We ran DFT-r2SCAN on Cs2KCo(CN)6 (P21/c) and found that its energy spacing of the two uppermost valence bands is 0.00 eV.